DFT results

cleavage of SiH₃N(CH₃)₂* into SiH₂N(CH₃)₂* + H* on a Mo₃Si(110) slab terminated by Si and pre-covered by 3.7 PF₃ per nm², slab cell with a surface area of 1.35 nm² by harmonic transition-state theory on RPBE//rev-vdW-DF2 (remark: the layer rearranges into a higher form than its reference, and a lower one may exist; may be too fast, as any rise to the separated fragments isn't counted) => log10 γ (reaction probability per gas-phase collision with the surface, no blocking by the layer, 300 °C) -11.2
AlHF₂* → AlHF* + F* on Ir(111) by harmonic transition-state theory on r²SCAN+rVV10//rev-vdW-DF2 (remark: the same calculation in rev-vdW-DF2 missed its lab check on barriers; no saddle was found on the path) => log10 γ at 300 °C, γ = reaction probability per gas-surface collision 0.0
the reaction HCOOH* → HCO* + OH* on Mo(110) precovered with 1.8 CH2CHCHCH2 per nm², 1.12 nm² cell by harmonic transition-state theory on rev-vdW-DF2 (remark: this method missed its lab check on clean surfaces' barriers; the layer has a lower arrangement that the search missed; any barrier to entering the layer is left out) => log10 γ (reaction probability per gas-phase collision with the surface, no blocking by the layer, 300 °C) 0.0
the reaction Ni(tmeda)Cl2* → NiCl2* + tmeda* on Al/Ni-terminated NiAl(110) precovered with 5.5 C2H5 per nm², 1.64 nm² cell, tmeda: tetramethylethylenediamine by harmonic transition-state theory on r²SCAN+rVV10//rev-vdW-DF2 (remark: the same calculation in rev-vdW-DF2 missed its lab check on clean surfaces' barriers; the layer has a lower arrangement that the search missed; the search may have missed a lower arrangement of the layer; any barrier to entering the layer is left out; DFT didn't follow the whole path; may be too fast, as any rise to the separated fragments isn't counted; may be bound too weakly, as this method favours another spin) => log10 γ (reaction probability per gas-phase collision with the surface, no blocking by the layer, 300 °C) -4.1